{"compound": "Y2Bi", "space_group": "P4/nmm", "method": "r2SCAN+rVV10", "interband ε2 (3 eV)": 12, "interband ε2 (5 eV)": 8.4}
{"compound": "Ca-La-Cu compound CaLaCu", "space_group": "Cmcm", "method": "DFT-r2SCAN", "interband ε2 (3 eV)": 5.5, "interband ε2 (5 eV)": 3.9}